DFT results

According to optB86b-vdW, triclinic B₆AsP₃Sb₂ (P1) (remark: doubtful: it includes the strain energy of another functional's geometry) has a formation energy referenced to the Imm2 phases of B₃As₂Sb and B₃P₂Sb of 3.189 meV per atom.
According to OFR2, monoclinic B₃AsPSb (Cm) has a formation energy referenced to the Imm2 phases of B₃As₂Sb and B₃P₂Sb of 3.153 meV per atom.